LiRuGa2 in Fm-3m, Zn substituting for Li, 1 in 8 by GGA-PBE → density of electronic states g(E) within roughly 0.4 eV on either side of the Fermi level 0.407 states/eV per atom
TiN (titanium nitride), neutral missing Ti atom, periodic cell with 32 atoms by GGA-PBEsol → density of electronic states g(E) within roughly 0.4 eV on either side of the Fermi level 0.409 states/eV per atom
Hf2SSe2Te in P3m1, neutral Se vacancy (site 1 of 2), 24-atom cell by PBE+D3(BJ) → density of electronic states g(E) within roughly 0.4 eV on either side of the Fermi level 0.341 states/eV per atom
B2 YRh in Pm-3m by GGA-PBEsol (remark: doubtful: the k-mesh, or the interpolation on it, may be too coarse) → density of electronic states g(E) within roughly 0.4 eV on either side of the Fermi level 0.495 states/eV per atom
orthorhombic cobalt nickel silicide CoNiSi4 in Pmmn by GGA-PBEsol → density of electronic states g(E) within roughly 0.4 eV on either side of the Fermi level 0.188 states/eV per atom
orthorhombic HfZrTi2NbN5 in Imm2 by revTPSS → density of electronic states g(E) within roughly 0.4 eV on either side of the Fermi level 0.407 states/eV per atom
CoNi3Si8 in Cmmm by revPBE → density of electronic states g(E) within roughly 0.4 eV on either side of the Fermi level 0.205 states/eV per atom
rhombohedral MgAg intermetallic in R-3m, substitutional Zn on the Mg site, dopant: Zn, 25% by r²SCAN → density of electronic states g(E) within roughly 0.4 eV on either side of the Fermi level 0.297 states/eV per atom